First-principles data

compound  space group  functional  result
Sc2Ni2Ga  Immm  DFT-r2SCAN  Sc 3d PDOS at EF (states/eV/Sc atom) 0.56; Ni 3d PDOS at EF (states/eV/Ni atom) 0.42; Ga 4s PDOS at EF (states/eV/Ga atom) 0.020; Ga 4p PDOS at EF (states/eV/Ga atom) 0.59
RaEuCuFeO5  P4mm  r2SCAN+U  nearest-neighbour Fe–O distance 1.85 Å; nearest-neighbour Cu–O distance 1.96 Å; nearest-neighbour Eu–O distance 2.42 Å; nearest-neighbour Ra–O distance 2.80 Å
C4H6Ag2Mo4N6O13  P-1  r2SCAN+rVV10  stiffness coefficient c45 -5.9 GPa; stiffness coefficient c46 8.0 GPa; stiffness coefficient c56 -11.3 GPa
Ti8In4CN3  P-3m1  DFT-r2SCAN  C 2p orbital occupancy per atom 3.4; C 2p-band center vs. EF (occupied states) -3.65 eV; N 2p orbital occupancy per atom 4.1; N 2p-band center vs. EF (occupied states) -5.69 eV
C2H6OS  P2_1/c  r2SCAN+rVV10  effective mass of holes at 15° to the bc-plane normal 11 m0; hole eff. mass (b direction) 36 m0; hole effective mass mh* at 15° from [001] 45 m0
Ca4IrSn  C2/c  DFT-r2SCAN  400–700 nm absorption cross section per volume of a sphere in water in the small-particle limit 22 μm²/μm³; 700–1350 nm absorption cross section per volume of a sphere in water in the small-particle limit 6.8 μm²/μm³
SnCl4·8H2O  C2/c  r2SCAN+rVV10  electric field gradient Vzz at Sn -2.79 ×10²¹ V/m²; EFG asymmetry (Sn) 0.57
C14H10Br2Cu2N4  C2/c  r2SCAN+rVV10  me* (DOS) 8.9 m0; NC (300 K) 6.7e+20 cm⁻³; energy separation to the next conduction band 0.00 eV; hole effective mass mp* 26 m0; hole density-of-states effective mass 15 m0; effective valence band density of states (300 K) 1.4e+21 cm⁻³
La2Al3  Cmce  DFT-r2SCAN  reflectance at a wavelength of 450 nm 58 %; reflectance at a wavelength of 550 nm 62 %; reflectance at a wavelength of 633 nm 57 %; reflectance at a wavelength of 650 nm 57 %
Pb2VO(PO4)2  P2_1/c  r2SCAN+U  V spin moment magnitude (with SOC) 0.72 μ_B
Sc2Zr  R32  DFT-r2SCAN  V/N 24.2 Å³/atom
CaIn2Ga2  I4/mmm  DFT-r2SCAN  unsigned quadrupole coupling constant (QCC) of In 156 MHz; highest ν_NQR(In) 26.0 MHz; electric field gradient Vzz at Ga -2.93 ×10²¹ V/m²; EFG asymmetry (Ga) 0.00; unsigned quadrupole coupling constant (QCC) of Ga 12.1 MHz; highest ν_NQR(Ga) 6.05 MHz
La3Pd2PtSn3  P-62m  DFT-r2SCAN  density of states at the Fermi level 0.23 per eV per atom
Sr3Ca5Mn5Ti3O24  P1  DFT-HSE06  calculated smallest direct band-gap energy Eg,dir 2.30 eV
La2Pt4Al3  Cmce  DFT-r2SCAN  La 5d PDOS at EF (states/eV/La atom) 0.61; La 4f PDOS at EF (states/eV/La atom) 0.073; Pt 5d PDOS at EF (states/eV/Pt atom) 0.25; Al 3p PDOS at EF (states/eV/Al atom) 0.41
CsPuH2Cl8  P-1  r2SCAN+rVV10  calculated smallest direct band-gap energy Eg,dir 1.25 eV; calculated band gap in the presence of spin-orbit coupling 1.27 eV